- tetragonal TaNi<sub>2</sub>Si<sub>2</sub> [I4/mmm, no. 139]: LDA formation energy -0.58 eV/atom
- tetragonal GaAl<sub>2</sub>BN<sub>4</sub> [I-4, no. 82], -3% isotropic strain within the (001) plane: AM05 calculated E<sub>g</sub>^dir 3.199 eV